Computed values

HCOOH(ads) → CHOH(ads) + O(ads) on Ru(0001) at an O precoverage of 5.9 nm⁻² (in-plane cell area 1.02 nm²) was studied in harmonic transition-state theory on r²SCAN+rVV10//rev-vdW-DF2 (remark: the same calculation in rev-vdW-DF2 missed its lab check on clean surfaces' barriers; the barrier may be too high, as the path starts above the reactants' lowest state; any barrier to entering the layer is left out), where its common logarithm of the reaction probability per surface collision from the gas phase at 300 °C, layer blocking not included equals -5.1.
Within harmonic transition-state theory on rev-vdW-DF2, the reaction IrCp(CO)2* → Ir(cyclo[CCHCHCHCH])(CO)2* + H* on Ir(211) precovered with 7.7 CO per nm² (in-plane cell area 1.82 nm²) (remark: this method missed its lab check on clean surfaces' barriers; may be too fast, as any rise to the separated fragments isn't counted) is found to have a common logarithm of the reaction probability per surface collision from the gas phase at 300 °C, layer blocking not included of 0.0.
Within harmonic transition-state theory on r²SCAN+rVV10//rev-vdW-DF2, the dissociation of adsorbed (CH₃)₃CNH₂ into adsorbed CH₃C(CH₂)(CH₃)NH₂ and H on CH₂CHCH₂-precovered Rh(111) (3.0 CH₂CHCH₂ per nm²) (in-plane cell area 1.01 nm²) (remark: the same calculation in rev-vdW-DF2 missed its lab check on clean surfaces' barriers; any barrier to entering the layer is left out; the slab's lower magnetic state isn't used; may be too fast, as any rise to the separated fragments isn't counted) is found to have a common logarithm of the reaction probability per surface collision from the gas phase at 300 °C, layer blocking not included of -3.8.
HCOOH(a) → COOH(a) + H(a) on the Mo(110) surface with a preadsorbed iodine density of 5.3 atoms/nm² (in-plane cell area 1.12 nm²) was studied in harmonic transition-state theory on RPBE//rev-vdW-DF2 (remark: the barrier may be too high, as the path starts above the reactants' lowest state; the layer rearranges into a higher form than its reference, and a lower one may exist; any barrier to entering the layer is left out), where its common logarithm of the reaction probability per surface collision from the gas phase at 300 °C, layer blocking not included equals -10.2.